- wurtzite-derived zinc titanium nitride: HSE06 calculated lowest direct bandgap 3.98 eV
- HfAgRbTe₃ in Cmcm, orthorhombic: HSE06 calculated lowest direct bandgap 0.37 eV
- Ba4OBr6 in P63mc: r2SCAN+rVV10 calculated lowest direct bandgap 5.05 eV
- Ni₃Si₇P₁₀ in C2, monoclinic: r2SCAN calculated lowest direct bandgap 0.37 eV
- YAlS3 in Ama2: HSE06 calculated lowest direct bandgap 3.28 eV
- KCuAl2Te4 in Ama2: HSE06 calculated lowest direct bandgap 1.58 eV
- tricalcium diphosphide (Ca₃P₂) in Pnma, orthorhombic: r2SCAN+rVV10 calculated lowest direct bandgap 1.52 eV
- RhKCs₂F₆ in Fm-3m, cubic: r2SCAN+rVV10 calculated lowest direct bandgap 2.78 eV